DFT results

r²SCAN+D4 predicts that zirconium pentatelluride [No. 63] has a density of 5.87 g/cm^3, an energy above the lowest-energy combination of other phases of -25 meV atom⁻¹ and a N(E$_{F}$) of 0.02 per eV per atom. In experiments on it, the density is 6.102 g/cm³ (X-ray lattice constants).